Calculated properties

compound; symmetry; theory; remark; formation energy [eV/atom]
A15 V3Sb; Pm-3n, #223; AM05; -; -0.2
Mg2NiZn3; R-3m, #166; HSE06; -; -0.2
ordered LaSc2In0.5Ga2.5; I4/mmm, #139; r²SCAN+SOC; -; -0.6
Ti2MoWS2Te6; Cm; rVV10; -; -0.5
Ba2ZrPdO6; Fm-3m, #225; r²SCAN+D3(BJ); -; -2.7
Co3IrGeSi3; R3, #146; rev-vdW-DF2; -; -0.5
CaLa7Zn2; Amm2, #38; PBEsol; -; -0.1
CoFePt2; I-4m2; PET-OMat-S (machine-learned potential); not the ground state; -0.1
SrRhGa3; I4mm; LDA; -; -0.6
CsH2PO3S; Cm, #8; PBEsol; -; -1.6
MgScCo4; F-43m; r²SCAN+rVV10; -; -0.2
CaCu4P2; R-3m; MACE-MPA-0 (machine-learned potential); -; -0.4
Ca2Sn2GeP; P4mm, #99; r²SCAN; -; -0.6
AgCuHgSiS4; I-4, #82; PET-MAD-S 1.6 (machine-learned potential); -; -0.5
InGaAl2N4; P-42m; r²SCAN; -; -1.0
Ga2PbBr6; R3; vdW-DF2; -; -1.1